First-principles data

[HSE06-D3(BJ)//r2SCAN+rVV10] OH-terminated amorphous HfO2 (6.7 OH nm⁻²), tetrakis(dimethylamido)hafnium adsorbed on a full inhibitor layer of (dimethylamino)dimethyl(3,3,3-trifluoropropyl)silane (bound by SiMe2(C2H4CF3)(NMe2) + H* → SiC5H10F3* + C2H7N; 1.7 per nm²), less one molecule per cell,, 1.19 nm² supercell (remark: not checked against measurements; one patch of a glass that a learned potential made): non-dissociative adsorption energy (negative if bound) = -1.52 eV
[transition-state theory on r2SCAN+rVV10] pristine (100) surface of TiN, reaction [C4H9S]* + GaCl3 → Cl* + [C4H9S]GaCl2 at a full inhibitor layer of butanethiol (bound by BuSH → C4H9S* + ½ H2; 5.6 per nm²), less one molecule per cell,, 10 Pa gas pressure, 1.78 nm² cell (remark: not checked against measurements; from a constrained structure, not a true saddle; the reference layer relaxed to a lower form; the top may be a constrained point on the way into the layer; with estimated vibrations): Arrhenius activation energy Ea with the adsorbed state as initial state, T = 250 °C = 0.59 eV, log10 A (s⁻¹), reaction from the adsorbed state, 250 °C = 12.1, log k (base 10, k in s⁻¹) for the surface reaction from the adsorbed state at 250 °C = 6.4, log10 of the reaction probability per surface collision at 250 °C = -5.9